Formula & Symmetry & Method & Remark & Pugh ratio (K/G) & Longitudinal acoustic velocity [km s⁻¹] & Shear wave velocity [km s⁻¹] & Average sound velocity [km s⁻¹] & Debye temperature (Θ$_{D}$) [K] & Minimum lattice thermal conductivity κ$_{min}$ [W/(m·K)] \\
\hline
Rb$_{2}$W$_{2}$O$_{7}$ (rubidium ditungstate) & P2$_{1}$/c & DFT-r2SCAN & - & 1.71 & 3.95 & 2.26 & 2.52 & 300 & 0.76 \\
scheelite-type terbium chromate(V) & - & r2SCAN+U & - & 2.55 & 6.16 & 3.12 & 3.50 & 458 & 1.3 \\
PdCuIn & I4mm & DFT-r2SCAN & metallic, and in good metals electrons carry most of the heat & 5.76 & 4.04 & 1.52 & 1.72 & 205 & 0.63 \\
Sc$_{6}$AsP$_{5}$ & C2/m & DFT-r2SCAN & metallic, and in good metals electrons carry most of the heat & 1.48 & 7.26 & 4.33 & 4.79 & 534 & 1.2 \\
CrSiS$_{3}$ & R$\bar{3}$ & r2SCAN+rVV10 & - & 1.64 & 5.00 & 2.90 & 3.21 & 359 & 0.85 \\
TiCuZn$_{2}$ & P4/mmm & DFT-r2SCAN & metallic, and in good metals electrons carry most of the heat & 1.99 & 5.34 & 2.93 & 3.27 & 405 & 1.1 \\
BaNb$_{2}$As$_{2}$ & I4/mmm & DFT-r2SCAN & metallic, and in good metals electrons carry most of the heat & 2.07 & 4.45 & 2.41 & 2.69 & 279 & 0.63 \\
perovskite holmium scandate & - & DFT-r2SCAN & - & 2.02 & 6.53 & 3.57 & 3.98 & 516 & 1.4 \\
HgGeS & Pmmn & r2SCAN+rVV10 & - & 2.74 & 2.31 & 1.15 & 1.29 & 133 & 0.31 \\
SrCa$_{2}$S$_{3}$ & Immm & DFT-r2SCAN & - & 1.46 & 6.11 & 3.65 & 4.04 & 414 & 0.88 \\
Mg$_{5}$RhPd$_{4}$ & P4/mmm & DFT-r2SCAN & metallic, and in good metals electrons carry most of the heat & 2.59 & 4.87 & 2.46 & 2.76 & 330 & 0.88 \\
HfNbTe$_{4}$ & P$\bar{3}$m1 & r2SCAN+rVV10 & metallic, and in good metals electrons carry most of the heat & 1.30 & 2.84 & 1.75 & 1.93 & 187 & 0.37 \\
Ba$_{2}$MoO$_{4}$ & Immm & r2SCAN+U & metallic, and in good metals electrons carry most of the heat & 2.04 & 5.56 & 3.03 & 3.38 & 401 & 1.0 \\
InSbTe$_{2}$ & R3m & r2SCAN+rVV10 & - & 1.80 & 2.72 & 1.54 & 1.71 & 159 & 0.31 \\
CaMg$_{2}$Ag$_{4}$Zn & R$\bar{3}$m & DFT-r2SCAN & metallic, and in good metals electrons carry most of the heat & 2.94 & 3.47 & 1.68 & 1.89 & 208 & 0.52 \\
C$_{5}$H$_{4}$BrCl$_{2}$CuN & C2/c & r2SCAN+rVV10 & - & 3.73 & 2.82 & 1.25 & 1.41 & 172 & 0.49 \\